Calculated properties

According to DFT (PBEsol), a neutral Au-site vacancy in Y2AuZn [#123] (32-atom cell, μi = μi(pure element)) has a defect formation energy of 2.2 eV.

According to DFT (LDA), a neutral Mg-site vacancy in MgZn3O4 [#139] (40-atom cell, μi = μi(pure element)) (remark: doubtful: it includes the strain energy of another functional's geometry) has a defect formation energy of 6.8 eV.

According to HSE06+D3(BJ), a neutral S-site vacancy (site 1 of 3) in TiSn3S6Se2 [#164] (36-atom cell, μi = μi(pure element)) (remark: doubtful: it includes the strain energy of another functional's geometry) has a defect formation energy of 2.0 eV.

At the DFT (r2SCAN) level, a neutral Ag-site vacancy in KAgSe [#129] (24-atom cell, μi = μi(pure element)) shows a defect formation energy of 0.7 eV.

According to DFT (PBEsol), a neutral Al-on-Zn antisite in Mg2Zn3Al [R-3m] (24-atom cell, from the pure elements) has a defect formation energy of 0.3 eV.

According to SCAN, a neutral Si-site vacancy (next to 9 Si, 4 Ti and 1 W) in Ti3WSi8 [#21] (24-atom cell, μi = μi(pure element)) (remark: doubtful: it includes the strain energy of another functional's geometry) has a defect formation energy of 1.9 eV.

According to r2SCAN+rVV10, a neutral O-site vacancy in copper cobaltite [#227] (28-atom cell, μi = μi(pure element)) (remark: doubtful: it includes the strain energy of another functional's geometry) has a defect formation energy of 3.9 eV.

At the r2SCAN+D3(BJ) level, a neutral O-site vacancy (2-fold site) in AuAsO3 [#12] (30-atom cell, μi = μi(pure element)) shows a defect formation energy of 3.3 eV.

At the r2SCAN+SOC level, a neutral Mg-site vacancy (site 1 of 3) in Mg2ZrPt3 [#164] (36-atom cell, μi = μi(pure element)) (remark: doubtful: it includes the strain energy of another functional's geometry) shows a defect formation energy of 2.9 eV.

At the DFT (r2SCAN) level, a neutral Ti-site vacancy (site 2 of 5) in Ti7WCu8 [#38] (32-atom cell, μi = μi(pure element)) shows a defect formation energy of 3.2 eV.

At the r2SCAN+SOC level, a neutral Nb-site vacancy in NbPdCu4 [#216] (24-atom cell, μi = μi(pure element)) (remark: doubtful: it includes the strain energy of another functional's geometry) shows a defect formation energy of 1.9 eV.

At the PET-MAD-S 1.6 (machine-learned potential) level, a neutral F-site vacancy (site 1 of 2) in CsAgF3 [#65] (30-atom cell, μi = μi(pure element)) (remark: doubtful) shows a defect formation energy of 2.3 eV.